{"formula": "hydrogen atom bound to the bare cobalt(0001) surface", "case": "adsorbate surface density 1.19 × 10¹⁸ m⁻²", "xc": "rev-vdW-DF2", "shortest adsorbate–surface H–Co distance [Å]": 1.75}